Calculated properties

* near-interface V_O, monoclinic HfO₂(001) on amorphous SiO₂, distance from interface 2 into m-HfO₂: 1.7 Å, site bonded to 3 hafnium atoms: HSE06 (remark: one site in one model; this method missed its lab check) ε_opt(+1→0) above the m-HfO₂ VBM 5.24 eV, E_relax after vertical transition (+1 → 0) 1.10 eV, ε_opt(0→+1) above the m-HfO₂ VBM 2.99 eV, E_relax after vertical transition (0 → +1) 1.15 eV, offset ΔQ of the potential energy minima in the configuration coordinate diagram, +1/0 3.6 amu^½ Å